Computed values

O vacancy with 2 added H atoms near the amorphous SiO₂/amorphous InGaZnO₄ interface (3.1 Å from interface 2 on the amorphous InGaZnO₄ side) was studied in r2SCAN (remark: one site in one model; the glass itself may hold the carrier; the passivant doesn't stay bonded at the defect; an unsure charge correction; the same calculation in HSE06 missed its lab check), where its Fermi level above the amorphous InGaZnO₄ VBM at which charge states +4 and +2 have equal formation energy equals 1.40 eV.